{"formula": "HfO2", "sg": "Pca21", "case": "Si on Hf's site next to a vacancy of O, charge -1, spin 1/2, on the O site with 3 Hf at a mean 2.10 Å, about C1 symmetry, nucleus: Hf with 6 O at 2.00 to 2.29 Å, 3.28 Å from the atom with the most spin", "xc": "DFT-HSE06", "remark": "the electron may be partly the host's own; the isotropic part lacks core polarization", "Hf-177 isotropic HFCC [MHz]": 40.4, "¹⁷⁷Hf dipolar HFC A_dip (A∥ = A_iso + 2A_dip) [MHz]": 3.78}